one Nb atom filling a single Co vacancy 0.1 Å beneath the Co/Si-terminated (100) facet of CoSi was studied in rev-vdW-DF2, where its height of the niobium atom over the uppermost atoms of the pristine surface equals 0.51 angstrom, its off-centre displacement of the niobium atom equals 0.57 angstrom, its shortest Nb–Si distance equals 2.49 angstrom, its shortest Nb–Co distance equals 2.89 angstrom, its net Bader charge of Nb equals 0.71 e and its largest host-lattice atomic displacement u_max equals 0.16 angstrom.